Computed values

According to MS0, In4Al2P3Sb2As [R3] (remark: doubtful: it includes the strain energy of another functional's geometry) has a formation energy referenced to the R3 phases of In4Al2P3As3 and In4Al2P3Sb3 of 7.714 meV atom⁻¹.